Crystal; Symmetry; System; Theory; Result
Ac1 Ga2 Ir3(11-21) surface; P6/mmm; -; the study of adsorption in HSE06+D4 (starting from r2SCAN's structures); HSE06-D4 Ead of H -1.02 eV
TiNi3-type ThPd3; P63/mmc; (0001) surface; r2SCAN; surface energy σ 1.28 J/m^2